| compound | theory | calculated least direct gap [eV] | experiment |
|---|---|---|---|
| CuPt-ordered In0.5Ga0.5Sb | HSE | 0.16 | In0.5Ga0.5Sb (alloy, F-43m): band gap 0.34 eV |